atomic F adsorbed on Mo(111)
functional: detailed balance with unit sticking on optB88-vdW//rev-vdW-DF2
remark: the same calculation in rev-vdW-DF2 missed its lab check on binding energies
log10 of the desorption rate constant in s⁻¹ (200 °C): -42.5
log10 of the desorption rate constant in s⁻¹ (300 °C): -32.6
log10 of the desorption rate constant in s⁻¹ (400 °C): -25.7